Computed values

## CsRbAs$_{3}$ (Fmmm)
r²SCAN+D4 results
reciprocal of the direction-averaged inverse hole effective mass: 0.568 m_e

## Al2TeSe4 (I4/m), neutral Al vacancy, 28-atom cell, from the pure elements
r2SCAN meta-GGA results
formation enthalpy: 4.68 eV

## Pt$_{4}$S$_{3}$Se$_{3}$Te$_{2}$ (Cm)
r²SCAN+D3(BJ) results
V/N: 21.0 Å3/atom

## SrMg6Au4 (P-6m2), neutral Mg-on-Au antisite (9-fold site), 33-atom cell, from the pure elements
r²SCAN+SOC results
remark: doubtful: it includes the strain energy of another functional's geometry
formation enthalpy: 2.70 eV

## (10$\bar{1}$0)-oriented VAl$_{5}$ surface (P6$_{3}$22), slab thickness = 4.2 Å
MACE-MPA-0 (machine-learned potential) results
surface energy per unit area: 1.52 J/m²

## (100)-oriented Ta$_{4}$MoC$_{4}$ surface (I4/m), slab thickness = 13.8 Å
r2SCAN meta-GGA results
work function φ: 3.61 eV

## Zr$_{3}$As$_{2}$ (Pnma)
r2SCAN meta-GGA results
enthalpy of formation: -1.22 eV/atom

## Mg$_{7}$Sn (I4/mmm), substitutional Al on the Sn site (Al$_\text{Sn}$), on 1 of 9 sublattice sites
DFT (PBEsol) results
energy of substitution: 0.68 eV

## Cd$_{2}$Hg$_{2}$SeTe$_{3}$ (Amm2), neutral Se antisite on the Hg site (Se$_\text{Hg}$), 32-atom supercell, elemental reference states
r2SCAN meta-GGA results
formation enthalpy: 1.51 eV

## LiNbO3-type ZnGeO3 (R3c), Na substituting for Zn, 1 in 8
DFT (PBEsol) results
energy of substitution: 1.43 eV

## Cd$_{4}$HgS$_{3}$Se$_{2}$ (R3m)
HSE12s results
calculated energy band gap: 1.34 eV

## Mg$_{14}$NiSn (P$\bar{6}$m2), neutral Mg-site vacancy (V$_\text{Mg}$) (next to 10 Mg and 2 Ni), 32-atom supercell
DFT (PBEsol) results
average nearest-neighbor outward relaxation at the defect site: -0.138 angstrom
maximum host-atom displacement Δr$_{max}$: 0.559 angstrom

## ScZr$_{8}$ (P6/mmm)
DFT-LDA results
density of states N(E) averaged over approximately E$_{F}$ ± 0.2 eV: 0.759 states/eV per atom

## (100)-oriented YBiV$_{2}$O$_{8}$ surface (I$\bar{4}$m2), slab thickness = 10.8 Å
HSE06 hybrid DFT results
surface energy per unit area: 0.41 J/m²

## MgY$_{2}$Pt$_{3}$Ge$_{4}$ (P$\bar{4}$m2), neutral Pt antisite on the Ge site (Pt$_\text{Ge}$) (site 2 of 3), 30-atom supercell
DFT-LDA results
density of states N(E) averaged over approximately E$_{F}$ ± 0.4 eV: 0.439 states/eV per atom

## La$_{5}$Ge$_{2}$Te (Fmmm)
DFT (PBEsol) results
density of states N(E) averaged over approximately E$_{F}$ ± 0.4 eV: 1.153 states/eV per atom

## Al$_{5}$N$_{3}$As$_{2}$ (C2)
HSE06 hybrid DFT results
enthalpy of formation: -0.87 eV/atom

## Ca$_{2}$MnN$_{3}$ (P$\bar{1}$)
r2SCAN meta-GGA results
remark: doubtful
K$_{0}$: 110 GPa

## VNi$_{5}$In (P4/mmm)
HSE06 hybrid DFT results
density of states N(E) averaged over approximately E$_{F}$ ± 0.4 eV: 0.463 states/eV per atom

## Ti$_{2}$MnFeRh$_{2}$Al$_{2}$ (P$\bar{4}$m2), neutral Rh-site vacancy (V$_\text{Rh}$) (site 1 of 2), 32-atom supercell, elemental reference states
r2SCAN meta-GGA results
remark: doubtful
formation enthalpy: 3.29 eV

## AgCdHgAlTe4 (I-4)
DFT-LDA results
enthalpy of formation: -0.28 eV/atom

## Ta$_{2}$Pt$_{9}$In (P4/mmm)
DFT (PBEsol) results
density of states N(E) averaged over approximately E$_{F}$ ± 0.4 eV: 0.643 states/eV per atom

## InBi$_{2}$Se$_{4}$ (R$\bar{3}$m), 2D slab, number of layers: 1
rVV10 results
enthalpy of formation: -0.32 eV/atom

## Pd$_{4}$Au$_{2}$Ag (P1), neutral Au-site vacancy (V$_\text{Au}$) (next to 3 Ag, 1 Au and 8 Pd), 28-atom supercell, elemental reference states
MACE-MPA-0 (machine-learned potential) results
formation enthalpy: 1.43 eV